DFT results

Compound, Space group, Method, Formation energy [eV/atom]
Ca₆H₂O₁₃Si₃, #2, r²SCAN, -3.05
O₆TeZr₂, #4, r²SCAN, -2.77
Ba₂N₄Nb₇O₆, #139, r²SCAN, -1.96
Co₂O₅P, #141, r²SCAN, -1.75